Computed values

Al vacancy near the interface of Si3N4 on the polar faces of Al0.25Ga0.75N, 5.8 Å into the Al0.25Ga0.75N from interface 1, the metal face, (0001), of Al0.25Ga0.75N against Si3N4, at a site bonded to 4 N, Fermi level at the VBM of Al0.25Ga0.75N, against fcc Al; r2SCAN (remark: one site in one model; not converged with the cell's size; not checked against measurements); formation energy (charge -3): 13.39 eV
Ta(CH2)(ads) on nitrogen-terminated ε-TaN(10-11); rev-vdW-DF2 (remark: this method missed its lab check); formation energy (against Ta(s), CH4(g) and H2(g)): 1.26 eV
interstitial H near the Si3N4/GaN interfaces on both polar faces, 2.7 Å into the amorphous Si3N4 from interface 1, the Ga face, (0001), of GaN against Si3N4, bonded to 1 N at charge +2, bonded to 1 Si at charge -1, Fermi level at the VBM of GaN, against H2 molecules; HISS (remark: one site in one model; the defect moves or rebonds away from this site; not checked against measurements); formation energy (charge +2): -3.29 eV; formation energy (charge +1): -2.96 eV
OH* on Rh(111) at an EtCp precoverage of 1.9 nm⁻², 1.57 nm² cell; r2SCAN+rVV10//rev-vdW-DF2 (remark: the same calculation in rev-vdW-DF2 missed its lab check on clean surfaces; the slab's lower magnetic state isn't used); formation energy (against H2O(g) and H2(g)): -0.16 eV
V_Ga near the interface of pseudomorphic Al0.5Ga0.5N on GaN(0001), 1.6 Å into the Al0.5Ga0.5N from interface 1, the Ga face, (0001), of GaN against Al0.5Ga0.5N, at a site bonded to 4 N, Fermi level at the VBM of GaN, against α-Ga; r2SCAN (remark: one site in one model; not checked against measurements); formation energy (charge 0): 7.36 eV; formation energy (charge -1): 8.25 eV; formation energy (charge -2): 9.54 eV; formation energy (charge -3): 11.21 eV
CH3CH2O on acac-precovered Ir(111) (3.1 acac/nm²), 1.61 nm² cell, acac: acetylacetonate; r2SCAN+rVV10//rev-vdW-DF2 (remark: the same calculation in rev-vdW-DF2 missed its lab check on clean surfaces; the layer has a lower arrangement that the search missed; the search may have missed a lower arrangement of the layer); formation energy (against CH4(g), H2O(g) and H2(g)): 2.04 eV
nitrogen substituting for oxygen in amorphous gallium zinc oxide with Ga:Zn = 1:2, at an O site originally bonded to Ga at 1.77 Å, Zn at 1.90 Å, Zn at 1.96 Å, Fermi level at the conduction band minimum, against ½N2 and ½O2; DD-PBE0 (remark: a learned potential made the glass; not checked against measurements, and a related check on crystals missed; one site in one model); formation energy (charge +1): 6.07 eV; formation energy (charge -1): 3.37 eV
an O vacancy near the interface of Al2O3 on As-terminated In0.5Ga0.5As(001), 3.6 Å into the amorphous Al2O3 from interface 2, the lower As-terminated (001) face of In0.5Ga0.5As against Al2O3, at a site bonded to 3 Al, Fermi level at the VBM of In0.5Ga0.5As, against O2 molecules; r2SCAN (remark: one site in one model; includes a wider rearrangement of the stack; a lower structure may be missing; not checked against measurements); formation energy (charge +2): 5.25 eV